DFT results

r2SCAN+rVV10 predicts that TiNb3Se6 [P6_322, #182] (remark: the magnetic order is undecided) has a net magnetic moment μ of 0.1 μB/atom.

r2SCAN gives Li2BiCu4O8 [P2/c, #13] a net magnetic moment μ of 0.0 μB/atom.